First-principles data

TaN (space group P$\bar{6}$m2, No. 187), Cl hopping between interstitial positions, in its stable configuration Cl displaces N and occupies its site, along [001], where diffusion is fastest, Cl$_{2}$ pressure of 1 bar, dilute limit assumed, compound formation neglected
functional: RPBE + harmonic transition-state theory on rescaled r2SCAN geometries and vibrations
remark: not checked against measurements; the small cell strains the interstitial, raising its energy; the small cell strains the saddle, raising its energy; a lower path may have been missed; reaching this path from the most stable site may cost more
log10 permeability in atoms/(m·s) at 100 °C: -155.2
log10 permeability in atoms/(m·s) at 400 °C: -78.3
log10 permeability in atoms/(m·s) at 800 °C: -42.6

unpassivated diamond (100) 2×1 with symmetric dimers, N atom (in C8H23HfN4; bonded to 2 C and Hf, and to C of the surface) of reacted Hf(NMe2)4 (split into C8H23HfN4 (on C) and H (on C)), adsorbed at a surface density of 0.99 × 10¹⁴ per cm²
functional: r2SCAN ΔSCF on r2SCAN+rVV10 geometries
remark: not checked against measurements; other products may be lower
N 1s XPS peak shift in binding energy, with N bonded to 2 C and one Hf in vapor-phase Hf(NMe2)4 set to zero: 1.88 eV
N 1s core-level shift in the initial-state approximation, referenced to N bonded to 2 C and Hf in gas-phase Hf[N(CH3)2]4: 3.12 eV
final-state (FS) term of the N 1s CLS vs. N coordinated by 2 C and Hf in a free TDMAH molecule: -1.24 eV

bixbyite Y$_{2}$O$_{3}$, Zr–Zr defect pair (ZrY–ZrY), charge -1, spin 1/2, on the Y site with 6 O at a mean 2.28 Å and the Y site with 6 O at a mean 2.28 Å, about C1 symmetry, nucleus: Zr with 6 O at 2.10 to 2.81 Å, part of the defect, 3.49 Å from the atom with the most spin
functional: hybrid DFT (HSE06)
remark: hardly checked against measurements for such a metal; the orbital term is left out, and may be large; the isotropic part lacks core polarization
axial hyperfine parameter b of ⁹¹Zr (defined by A∥ = a + 2b): 0.34 MHz

Si3N4 on the polar faces of Al0.25Ga0.75N, Ga atom (bonded to 3 N at 1.87 to 2.10 Å and 1 Si at 2.47 Å; 1.8 Å from the defect's centre; 1.1 Å into the Al0.25Ga0.75N from the interface at the N face (000-1) of Al0.25Ga0.75N) at an N vacancy (charge -1; 0.8 Å into the Al0.25Ga0.75N from the interface at the N face (000-1) of Al0.25Ga0.75N) in a stack
functional: HSE06 ΔSCF
remark: atoms' shifts narrowly missed their lab check; one small model of the interface
XPS binding-energy shift of Ga 2p from the same atom's defect-free value: -0.85 eV

Zn$_{2}$SnO$_{4}$ (P$_{4122}$) doped to 1.5×10²¹ cm⁻³ with Ce on the Zn sublattice (6.25% of sites), charge-neutral periodic doping, site bonded to 4 oxygen atoms, cell fixed to the undoped r2SCAN lattice, dopant site symmetry 2, no spin-orbit interaction
functional: TASK on r2SCAN geometries
remark: not checked against measurements; one dopant per cell can't show mixed charge states
number of delocalised electrons contributed per dopant: 1

bare hexagonal La2O3(0001), ordered monolayer of the phosphonic acid C6H7O3P (R-PO(OH)2 → RPO3H* + H*, R = phenyl, H* on a surface anion), 3.74 molecules per nm², 2 per cell
functional: optB88-vdW on rev-vdW-DF2 geometries
remark: this kind of calculation missed its lab check; such changes were mostly too negative; protons moved, so the layer isn't quite the equation's product; includes a rearrangement of the surface
Φ$_{coated}$ − Φ$_{uncoated}$ (step in E$_{vac}$ at zero band bending): -0.24 eV

rutile SnO$_{2}$, N-on-O substitution (NO), total magnetic moment 1 μB for q = +4 and 2 μB for q = +3, metastable configuration at q = +3
functional: hybrid DFT (HSE06)
remark: it has rearranged away from the named sites; the same atoms are lower as another defect; one charge is never the lowest (negative U); from an extrapolated curve; such barriers missed their lab check, and real ones can be far lower
classical barrier for electron capture at charge state +4 (configuration-coordinate diagram): 0.00 eV
Marcus electron-capture barrier, q = +4: 0.01 eV
nonradiative hole capture barrier in the Marcus approximation, charge state +3 before capture: 0.78 eV

Mn-doped SiGe (F-43m, 3.7×10²⁰ cm⁻³, 1.56% of Ge sites substituted), ordered alloy supercell, periodic charge-neutral doping, pristine r2SCAN lattice constants, SOC not included
functional: DFT (r2SCAN)
remark: not checked against measurements; its carriers are neither clearly free nor bound; the valence band edge is ill-defined
mean energy of the minority-spin Mn d level in the conduction band relative to the VBM: 1.32 eV
minority-spin Mn d conduction-band level bottom above the VBM: 0.73 eV
top of the minority-spin Mn d level in the conduction band above the valence band edge: 1.62 eV
occupancy of the minority-spin Mn d level in the conduction band: 0.0 %
Mn weight of the minority-spin Mn d level in the CB: 43 %

reaction Rh(C2H4)2(Cp)* → Rh(cyclo[CCHCHCHCH])(C2H4)2* + H* on Rh(211) precovered with 7.9 NH per nm², slab cell with a surface area of 1.78 nm²
functional: rev-vdW-DF2
breaking C-H bond distance at the TS: 1.62 Å
modulus of the imaginary harmonic frequency of the transition structure on a rigid slab: 841 cm⁻¹
net charge on the adsorbate at the saddle point (Bader partitioning): -0.17 e
ΔE$_{ZPE}$‡ for the forward reaction: -0.15 eV

adsorbed SiH$_{2}$Cl$_{2}$ → adsorbed SiH$_{2}$Cl + adsorbed Cl on Co/Si-terminated CoSi(100) bearing 2.6 acac ligands per nm², 1.56 nm² cell, acac: acetylacetonate
functional: rev-vdW-DF2
remark: not checked against measurements; it may split as it lands
reaction energy with each species adsorbed separately: -0.46 eV

GaAs (space group F$\bar{4}$3m, No. 216), Ni_i at the Ga core of the perfect 60° dislocation, Burgers vector 1/2⟨110⟩, line along ⟨110⟩, glide plane (111), core structure: glide set, with a 5/7 ring and a single period, one defect per 16.0 Å of line
functional: dielectric-dependent r2SCAN hybrid on r2SCAN geometries
remark: the same calculation in r2SCAN missed its lab check in Si
dislocation binding energy of the defect with charge 0, positive if attractive: 0.78 eV

Ru(0001) with a quarter monolayer of atomic oxygen adsorbed at hcp hollows in a (2×2) arrangement, C atom (bonded to 4 C; one of 2 alike) of intact adsorbed 2,2,6,6-tetramethyl-3,5-heptanedione (enol), adsorbed at a surface density of 0.57 × 10¹⁴ per cm²
functional: r2SCAN on r2SCAN+rVV10 geometries
ground-state Bader charge of C: 0.10 e
final-state Bader charge of C, including the core-hole charge: -1.00 e
adsorbate Bader electron gain in the core-hole state (overstates charge transfer): 0.45
initial-state C 1s CLS range over like atoms (max − min): 0.10 eV

Q³ α-cristobalite SiO$_{2}$(101) surface (4.9 SiOH nm⁻²), band of the Hf-O stretch of O bonded to C and Hf (mixed with the Hf-C stretch of CH3 bonded to Hf; one mode per cell) at the reacting site after the step O-H* + Hf(MeCp)2Me(OMe) → O-Hf(MeCp)Me(OMe)* + MeCpH, 1.6 nm² per periodic cell
functional: rev-vdW-DF2
remark: not checked against measurements; the product may have lower forms
surface-normal component of the infrared intensity per cell: 3.7 km/mol

one Sc atom on free-standing monolayer 1T-TiS2 with one S vacancy in the upper face
functional: RPBE on r2SCAN+rVV10 geometries
remark: the same calculation in r2SCAN+rVV10 missed its lab check
penetration transition-state energy vs. free atom: -3.68 eV
energy at the top of the pass-through path measured from the adatom state on the pristine monolayer: 1.86 eV

diamond cubic Si, Au–Sn defect pair (AuSi–SnSi), N↑ − N↓ equivalent to 1 μB at q = 0 and 0 μB at q = -1
functional: HISS
remark: from an extrapolated curve; such barriers missed their lab check, and real ones can be far lower
classical h⁺ capture barrier (CCD curve crossing, q$_{initial}$ = -1): 1.04 eV

InGaZnO$_{4}$ (space group P2/m, No. 10), Li–F defect pair ($\mathrm{Li_{Zn}}$–$\mathrm{F_{i}}$), Ga and Zn ordered in rows, charge +1, spin 3/2, about C1 symmetry, nucleus: Ga with 5 O at 1.85 to 2.07 Å, 4.31 Å from the atom with the most spin
functional: hybrid DFT (HSE06)
remark: the isotropic part lacks core polarization
A$_{iso}$(⁶⁹Ga): -38.5 MHz
axial hyperfine coupling constant b of ⁶⁹Ga (with A∥ = a + 2b): -1.03 MHz

single Al atom adsorbed at the B step edge (triangular microfacet) of Mg(0001)
functional: transition-state theory on RPBE with r2SCAN+rVV10's prefactor
remark: the same calculation in r2SCAN+rVV10 missed its lab check on barriers; the adatom is metastable, as it's lower once it enters or rearranges the surface; the prefactor is assumed, and may be tenfold off; only a scale, as the barrier is under 3 kT
rate constant k(25 °C) per path for descent of the step by the exchange mechanism: 1.8e+12 s⁻¹
rate constant k(100 °C) per path for descent of the step by the exchange mechanism: 1.8e+12 s⁻¹
rate constant k(250 °C) per path for descent of the step by the exchange mechanism: 1.9e+12 s⁻¹
rate constant k(400 °C) per path for descent of the step by the exchange mechanism: 1.9e+12 s⁻¹

wurtzite ZnO(10$\bar{1}$0) hydroxylated to 3.0 terminal and 3.0 bridging OH plus 3.0 adsorbed H$_{2}$O per nm², C atom (in C9H24HfN3; bonded to 2 H, N and C; one of 3 alike) of the adsorbed product of the step O-H* + Hf(NEtMe)4 → O-Hf(NEtMe)3* + HNEtMe, adsorbed at a surface density of 0.75 × 10¹⁴ per cm²
functional: HSE06 ΔSCF on r2SCAN+rVV10 geometries
remark: its lab check passed, but had no case like this; the product may have lower forms
binding energy E$_{b}$ of the carbon 1s level with respect to the vacuum level of the surface without adsorbates (calibrated to one measured line): 290.16 eV

reaction of In(CH$_{3}$)$_{3}$ with CH$_{3}$CH$_{2}$OH to form In(CH$_{3}$CH$_{2}$O)(CH$_{3}$)$_{2}$ and CH$_{4}$ in the gas phase
functional: transition-state theory with Eckart tunneling on ωB97M-V//ωB97X-D3(BJ)
remark: this method missed its lab check on rates
log₁₀[k$_{∞}$(100 °C)/(cm³ molec⁻¹ s⁻¹)]: -19.3
log₁₀[k$_{∞}$(200 °C)/(cm³ molec⁻¹ s⁻¹)]: -18.5
log₁₀[k$_{∞}$(300 °C)/(cm³ molec⁻¹ s⁻¹)]: -17.9
log₁₀[k$_{∞}$(400 °C)/(cm³ molec⁻¹ s⁻¹)]: -17.4

α-Al$_{2}$O$_{3}$ (space group R$\bar{3}$c, No. 167), Ta-on-Al substitution (TaAl), charge +1, spin 1/2, about C1 symmetry, nucleus: O with 3 Al at 1.86 to 2.04 Å and 1 Ta at 2.09 Å, 2.09 Å from the atom with the most spin
functional: r2SCAN on HSE06 geometries
remark: in a test radical the isotropic part was over 25% off the all-electron value
isotropic ¹⁷O HFCC: -9.38 MHz
¹⁷O anisotropic HFCC A$_{aniso}$ (A∥ = A$_{iso}$ + 2A_aniso): -4.84 MHz

polar orthorhombic HfO$_{2}$ (space group Pca2$_{1}$, No. 29), C–H defect pair ($\mathrm{C_{O}}$–$\mathrm{H_{i}}$), charge +3, at a 3-fold site of O, C1 symmetry, atom: the defect's H, with 1 C and 2 Hf as neighbours
functional: DFT (r2SCAN)
on-site force constant along the stiffest axis (all other atoms fixed): 31.7 eV/Å²
middle eigenvalue of the on-site force-constant matrix with all other atoms held fixed: 6.52 eV/Å²
smallest eigenvalue of the on-site force-constant matrix with all other atoms held fixed: 4.26 eV/Å²
H − D isotopic difference in harmonic zero-point vibrational energy (ZPVE): 94 meV

rhombohedral BaTiO3, K on Ti's site
functional: r2SCAN with HSE06 band edges
remark: a charge may not be stable; the host's gap is unsure; the carriers probably lie mostly on the host's atoms
charge-state transition level (+/-) referenced to the VBM: 0.98 eV
charge-state transition level (+/-) under the CBM: 2.98 eV

amorphous ternary oxide containing indium and zinc in a mole ratio of 1 to 2, Zn atom (neighbours O at 2.02, 2.06, 2.08 and 2.31 Å; H at 1.65 Å; nearest metal Zn at 3.02 Å; 1.65 Å from the defect) at interstitial H (charge -1; as H on metal; nearest metals Zn at 1.7 Å, Zn at 1.8 Å, In at 2.9 Å, Zn at 3.0 Å and Zn at 3.2 Å)
functional: LAK on r2SCAN geometries
remark: such values missed their lab check; a learned potential made the glass; usually not the lowest form at this charge
zinc-67 quadrupolar coupling C_Q: -10.8 MHz
quadrupole asymmetry parameter η: 0.79

amorphous Si$_{2}$N$_{2}$O surface bearing 1.7 NH$_{2}$, 3.4 OH and 3.4 NH nm⁻², surface Si atom (bonded to O and 3 N, and to O of the adsorbate; 1.9 Å below the adsorbate-free surface's top heavy atom) beside intact adsorbed hexafluoroacetylacetone (enol), adsorbed at a surface density of 0.85 × 10¹⁴ per cm²
functional: PBEsol ΔSCF on r2SCAN+rVV10 geometries
remark: its lab check passed, but had no case like this; one small patch, and a learned potential made the glass; the surface is metastable, as it has a lower form; at best metastable, as a reacted form is lower
binding energy E$_{b}$ of the silicon 2p3/2 level with respect to the vacuum level of the surface without adsorbates (calibrated to one measured line): 107.54 eV
Si 2p3/2 BE shift from the substrate signal: 1.08 eV